First-principles data

HSE gives Fe2SiGe (P4/mmm) a lowest zone-center optical phonon frequency (negative if imaginary) of 198.4 cm⁻¹.